Calculated properties

4H-silicon carbide, Ta substituting for C (Ta_C), Wyckoff 2a site, 4-fold coordinated by Si, mean neighbour distance 1.89 Å
functional: r2SCAN meta-GGA
nearest-neighbour Ta–C distance, charge state +2: 2.30 Å
displacement of Ta from the lattice site in charge state +2: 0.94 Å
nearest-neighbour Ta–Si distance, charge state +1: 2.29 Å
displacement of Ta from the lattice site in charge state +1: 0.93 Å
nearest-neighbour Ta–Si distance, charge state 0: 2.26 Å
displacement of Ta from the lattice site in charge state 0: 1.00 Å